First-principles data

Sr3ZnNb2O9 (P-3m1), (01-11) surface, Sr3O3 termination above ZnNb2O6, from the bulk band edges | HSE06 | conduction band minimum below the vacuum level 0.91 eV